With GGA-PBEsol, we obtain for an ordered alloy with C on 1 of 8 Si sites in Si [Fd-3m] (neutral Si7C cell of symmetry P-43m, in shear on (111) along [11-2], other stresses relaxed) (remark: not checked against measurements; earlier instabilities weren't tested) a theoretical shear strength at the first true-stress peak of 5.78 GPa, an engineering shear strain γ at the ideal shear strength of 21 % and a relative change in theoretical shear strength compared with the undoped material of -13.7 %.
With r²SCAN, we obtain for the F_i-H_i associate in Ge (at the measured lattice, charge 0, atom: Ge with 4 Ge at 2.43 to 2.45 Å, 4.9 Å from the defect) a QTAIM atomic charge of Ge in the ground state of -0.02 e and a change in Ge Bader charge relative to the perfect crystal of -0.02 e.
With HSE06 on r²SCAN geometries, we obtain for an O atom (bonded to 2 In, 1 Ga and 1 Zn; 3.13 Å from the defect) at an O vacancy holding two H (charge 0; as two H on metals; the missing O was bonded to 1 In, 1 Ga and 1 Zn; nearest metals Zn at 1.5 Å, Ga at 2.0 Å, In at 2.2 Å, Ga at 2.8 Å and Zn at 3.7 Å) in amorphous 2:1:1 indium-gallium-zinc oxide (remark: such values missed their lab check; a learned potential made the glass) a ¹⁷O quadrupolar coupling constant C_Q of 2.55 MHz.
With RPBE//rev-vdW-DF2, we obtain for *CH2CHCH2 → *CH2CHCH + *H on the Al/Co-terminated CoAl(110) facet an activation energy (Ea) relative to the adsorbed reactant state of 0.68 eV.
Calculations on gaseous Mg(OMe) (name: methoxomagnesium) with binary-encounter-Bethe (BEB) theory on Hartree-Fock orbitals with an ωB97M-V threshold (remark: not checked against measurements) yield a Maxwellian electron-impact ionization rate coefficient at Te = 2 eV of 8.5e-16 m³/s, a Maxwellian electron-impact ionization rate coefficient at Te = 3 eV of 4.2e-15 m³/s, a Maxwellian electron-impact ionization rate coefficient at Te = 5 eV of 1.8e-14 m³/s and a Maxwellian electron-impact ionization rate coefficient at Te = 10 eV of 6.9e-14 m³/s.
With RPBE//rev-vdW-DF2, we obtain for Ir(111) with adsorbed B2 (remark: the same calculation in rev-vdW-DF2 missed its lab check) a formation energy (reference species: BH3(g), H2(g)) of -2.26 eV.
Calculations on the cleavage of the Si–O bond by NH3 in water for the Si(OSiH3)2(OH)-OSiH3 cluster model of SiO2 (3 further explicit waters, etchant at 1 mol/L, associative path) with ωB97M-V/SMD//B3LYP-D4 (remark: this method missed its lab check) yield a ΔG‡ at 25 °C (maximum rise in G from the reactants or any prior minimum) of 113.2 kJ mol⁻¹, a base-10 logarithm of the per-bond Eyring rate in s⁻¹ at 25 °C and an etchant concentration of 1 mol L⁻¹ of -7.0 and an Eyring log(k2/M⁻¹ s⁻¹) per bond at 25 °C and infinite dilution of -7.0.
With RPBE, we obtain for the point defect Hf_i in HfSi [Pnma] (remark: not checked against measurements; its lowest form is Hf on Si's site plus Si interstitial) an effective E_f of the defect in stoichiometric material at 300 °C of 7.37 eV and a pair binding energy (positive means attraction) for Hf on Si's site and Si interstitial of 1.94 eV.
With r²SCAN + Landauer transport, we obtain for F solute at the Σ9 (221)[1-10] STGB in fcc Cu (substituting for Cu, 1.3 solute atoms per nm²) (remark: this method missed its lab check on pure metals' clean boundaries) a solute contribution to the specific grain boundary resistance of 0.134 fΩ m², a RA product of 0.382 fΩ m², a R̄ of 30.4 % and a G/A (Landauer) of 0.7939 ×10¹⁵ S/m².
Calculations on wurtzite ZnO with titanium substituted on 2.08% of cation sites and a compensating cation-vacancy concentration of 2.08% of cation sites (stress-free, one quasi-random Zn46TiO48 cell, single domain) with DFT-LDA (remark: not checked against measurements) yield an elastic modulus C11 of 203 GPa, an elastic modulus C12 of 126 GPa, an elastic modulus C13 of 113 GPa, an elastic modulus C33 of 219 GPa and an elastic modulus C44 of 36 GPa.
Calculations on the perovskite modification of CaZrO3 ((001) film at +2% biaxial strain, space group P21/m, pseudocubic axes a ≤ b) with DFT-LDA (remark: not checked against measurements) yield a unit-cell dimension a of 4.033 angstrom, a cell length b of 4.033 angstrom, a unit cell parameter c of 3.908 angstrom, a formula-unit volume of 63.53 Å3, an average M–X–M angle between connected octahedra of 144.7 ° and a largest absolute difference between a cell angle and 90° of 2.2 °.
Calculations on the reaction [C5H7O2]* + HfCp(NMe2)3 → NMe2* + [C5H7O2]Hf(C5H5)(NMe2)2* (HfCp(NMe2)3 = (cyclopentadienyl)tris(dimethylamido)hafnium) at a full inhibitor layer of acetylacetone (enol) (bound by Hacac + OH* → C5H7O2* + H2O; 3.3 per nm²) on amorphous HfO2 with 6.7 OH per nm² (1.19 nm² cell) with ωB97M-V//r²SCAN+rVV10 (remark: not checked against measurements; one patch of a glass that a learned potential made) yield a ΔE_rxn (separated reactants → adsorbed products) of 0.25 eV.
With scalar-relativistic MP2, we obtain for an isolated system of one neutral argon atom and one neutral silver atom (lowest electronic state found, relative to the separate atoms) (remark: not checked against measurements) a potential energy of interaction with the atoms 0.3 Å apart of 5959.4 eV, a potential energy of interaction with the atoms 0.35 Å apart of 4082.4 eV, a potential energy of interaction with the atoms 0.4 Å apart of 2848.8 eV, a potential energy of interaction with the atoms 0.45 Å apart of 2055.5 eV, a potential energy of interaction with the atoms 0.5 Å apart of 1522.6 eV and a potential energy of interaction with the atoms 0.6 Å apart of 890.0 eV.
With r²SCAN+rVV10, we obtain for the reaction Hf(NEtMe)4 → Hf(NEtMe)3* + NEtMe* (Hf(NEtMe)4 = tetrakis(ethylmethylamido)hafnium) at a full inhibitor layer of bis(dimethylamino)dimethylsilane (bound by SiMe2(NMe2)2 → SiC4H12N* + C2H6N*; 1.3 per nm²) on bare W(110) (1.48 nm² cell) (remark: not checked against measurements; the inhibitors move aside, over an unknown barrier) a ΔE_rxn (separated reactants → adsorbed products) of 1.15 eV.
Calculations on a short-circuited Mo(110)/wurtzite GaN(0001)/Mo(110) capacitor (8 cation planes thick, bcc Mo strained to fit the film, abrupt single-domain model) with PBEsol on r²SCAN+rVV10 geometries (remark: the same calculation in HSE06 missed its lab check; a band edge is near the Fermi level in r2SCAN+rVV10, so carriers may spill into the film; in GaN, electron barriers came out too high and hole barriers too low) yield an electron Schottky barrier height with polarization pointing away from the interface of 0.04 eV, an EC − EF at the interface that the polarisation points towards of 1.09 eV, a hole Schottky barrier height with polarization pointing away from the interface of 1.86 eV and a hole Schottky barrier height with polarization pointing toward the interface of 0.80 eV.
With optB88-vdW//rev-vdW-DF2, we obtain for Rh(111) with adsorbed CH3C(O)O (remark: the same calculation in rev-vdW-DF2 missed its lab check) a formation energy w.r.t. CH4(g) + H2O(g) + H2(g) of 1.26 eV.
Calculations on HfCl4 on 1 ML H-capped 4H-SiC(0001) (one H atop each top Si) (coverage 1.02 per nm², intact) with r²SCAN+rVV10 yield an adsorbate charge state from Bader charge analysis (net charge, electron gain negative) of -0.01 e and an adsorption-induced change in vacuum level, ΔE_vac of 0.04 eV.
Calculations on Ag_2/α-cristobalite SiO2(101) with 4.9 single Si–OH groups per nm² (lowest form found, unreacted with the surface) with rev-vdW-DF2 (remark: the same calculation in r2SCAN+rVV10 missed its lab check) yield a per-atom dissociation energy of the supported cluster into isolated adatoms of 1.02 eV, a dissociation energy for loss of one atom as an isolated adatom of 2.03 eV, a ΔE per atom relative to bulk metal of 1.53 eV and an average binding energy per atom of the supported cluster, free-atom reference (positive = bound) of 1.24 eV.
With r²SCAN+rVV10, we obtain for the band of the antisymmetric Si-H stretch of SiH3 bonded to N (one mode per cell) at the reacting site after the step N-H* + SiH3(NiPr2) → N-SiH3* + HNiPr2 on β-Si3N4(0001) with 6.0 NH2 and 6.0 NH per nm² (1.5 nm² cell) (remark: the product may have lower forms) an average bond length for the stretching mode of 1.492 angstrom and an interatomic force constant along the bond axis, from the Cartesian Hessian of 15.5 eV/Å².
Calculations on the reaction Co(acac)* → Co(CH3C(O)CHC(CH2)O)* + H* on Co/Si-terminated CoSi(100) (acac: acetylacetonate) with harmonic transition-state theory on RPBE//rev-vdW-DF2 yield a log10 of the forward rate constant in s⁻¹ at 200 °C of 3.9, a log10 of the forward rate constant in s⁻¹ at 300 °C of 5.4, a log10 of the forward rate constant in s⁻¹ at 400 °C of 6.4 and a common logarithm of the rate constant of the back reaction in s⁻¹ per site, at 300 °C and unit coverages of 6.5.
Calculations on Ru(CO)2* dissociation to Ru(CO)* + CO* on RuAl(100)-Al with optB88-vdW//rev-vdW-DF2 (remark: this method puts whole depositions too far uphill) yield a reaction energy E_rxn, non-interacting separate adsorbates of 1.36 eV.
With binary-encounter-Bethe (BEB) theory on Hartree-Fock orbitals with an ωB97M-V threshold, we obtain for gaseous TeCl (name: tellurium monochloride) (remark: not checked against measurements) a maximum total electron ionization cross section σ_max of 8.29 Å² and an electron impact energy at maximum σ_ion of 58 eV.
Calculations on La substituting for Hf paired with an O vacancy at the 180° domain wall on (010) in polar orthorhombic (Pca2₁) Hf0.5Zr0.5O2 (with the tetragonal pattern reversed and the polar layers in register, which is locally Pbca, cations ordered in planes that alternate along c, charge +1, defect at (0, 0, 0) and (0.25, -0.25, 0.25) of the non-polar parent's cell, 3-fold O site, one defect per 53 Å² of wall, wall moving with oxygen crossing the cation plane) with LDA on r²SCAN+rVV10 geometries (remark: not checked against measurements; the defect's form is only metastable; uncorrected for its images' field, which can attract the wall) yield an activation energy for the domain wall to step through the defect (easier direction) of 0.746 eV, an Eb (wall step through the defect, harder direction) of 0.930 eV, an overall activation energy for the domain wall to cross the defect, easier direction of 0.926 eV and an Ea for domain-wall motion past the defect (overall, hard direction) of 0.992 eV.
Calculations on the intermediate in the aqueous cleavage of the Si-Si bond of Si(SiH3)(PH2)(OH)-SiH3 (a cluster model of silicon with phosphorus) by HF2⁻ (3 further explicit waters, etchant at 1 mol/L, associative path; at this point: adduct) with ωB97M-V/SMD//B3LYP-D4 yield a Wiberg bond index (WBI) for the Si-Si bond to the departing group of 0.92, a charge of the central Si in Knizia's intrinsic atomic orbital scheme of 0.85 e, an IAO charge q(Si) of the leaving atom of 0.33 e and a bond order (Wiberg) of the new Si–F linkage of 0.36.
With r²SCAN+rVV10, we obtain for wurtzite Al0.75Sc0.25N with Ge on 12.5% of the cation sites and compensating vacancies on 4.17% of the cation sites (stress-free, one quasi-random Al28Sc12Ge6N48 cell, uniform polarization reversal through the layered hexagonal structure) a transition-state volume per cation of 21.53 Å3, a c/a at the transition state of 1.268 and a calculated band gap (at the transition state) of 2.54 eV.
With PBEsol ΔSCF on r²SCAN+rVV10 geometries, we obtain for an N atom (in C4H12NSi; bonded to 2 C and Si, and to Al of the surface) of the adsorbed product of the step SiMe2(NMe2)2 → SiMe2(NMe2)* + NMe2* on clean α-Al2O3(0001) surface (coverage 0.73 per nm²) (remark: its lab check passed, but had no case like this; the product may have lower forms) a N 1s core ionization energy (relative to the vacuum level of the surface with no adsorbate, calibrated using one experimental peak) of 404.75 eV.
Calculations on two H at a single O vacancy site in amorphous In Zn oxide with In and Zn in the atomic ratio 1:3 (mean over sites) with DD-PBE0 (remark: a learned potential made the glass; not checked against measurements; in r2SCAN it would probably ionise first at some sites; a larger cell would probably lower r2SCAN's barrier at most sites) yield a lowest energy barrier for two metal-bonded hydrogen atoms to combine into H2 in a single hop (charge state 0) of 1.31 eV.
With transition-state theory on RPBE with rev-vdW-DF2's prefactor, we obtain for an individual magnesium atom on otherwise adsorbate-free W2N(001) with a tetragonal β-Mo2N-type lattice (remark: the same calculation in r2SCAN+rVV10 missed its lab check on barriers; the surface is metastable, as it has a lower form) a single-path hopping rate in the most favourable direction at 25 °C of 410000 s⁻¹, a single-path hopping rate in the most favourable direction at 100 °C of 1.1e+07 s⁻¹, a single-path hopping rate in the most favourable direction at 250 °C of 4.9e+08 s⁻¹ and a single-path hopping rate in the most favourable direction at 400 °C of 3.9e+09 s⁻¹.
Calculations on an O atom (bonded to 3 In at 2.04 to 2.12 Å) in amorphous 3:1:2 indium-gallium-zinc oxide (defect-free, quenched sample 5) with LAK on r²SCAN geometries (remark: such values missed their lab check; a learned potential made the glass) yield a ¹⁷O quadrupolar coupling constant C_Q of 3.32 MHz.
With PBEsol + non-self-consistent spin-orbit coupling, we obtain for a free-standing 2.26 nm thick (111) film of Pt [Fm-3m] (10 atomic layers, 300 K, current along [1-21]) (remark: not checked against measurements) a ballistic electrical conductance per unit width with a rigid -0.2 eV shift of the Fermi level of 45.3 G₀/nm, a ballistic electrical conductance per unit width with a rigid -0.1 eV shift of the Fermi level of 47.5 G₀/nm, a ballistic electrical conductance per unit width with a rigid +0.1 eV shift of the Fermi level of 38.0 G₀/nm and a ballistic electrical conductance per unit width with a rigid +0.2 eV shift of the Fermi level of 34.8 G₀/nm.
With r²SCAN-D4//ωB97X-D3(BJ), we obtain for the gas-phase dissociative electron attachment e⁻ + AsH2(OSiMe3) → AsH2⁻ + OSiMe3 (remark: not checked against measurements) a thermochemical onset at 0 K of 2.04 eV.
With RPBE//rev-vdW-DF2, we obtain for an adlayer of Cp on Mo/Si-terminated tetragonal MoSi2(110) (1.25 nm² cell) (remark: not checked against measurements) an integral formation energy per adsorbate at 0.8 nm⁻², CH4(g)/H2(g) references of 6.56 eV, an integral formation energy per adsorbate at 1.6 nm⁻², CH4(g)/H2(g) references of 6.75 eV, an integral formation energy per adsorbate at 2.4 nm⁻², CH4(g)/H2(g) references of 6.77 eV, an integral formation energy per adsorbate at 3.2 nm⁻², CH4(g)/H2(g) references of 6.99 eV, an integral formation energy per adsorbate at 4.0 nm⁻², CH4(g)/H2(g) references of 7.25 eV and an integral formation energy per adsorbate at 4.8 nm⁻², CH4(g)/H2(g) references of 7.58 eV.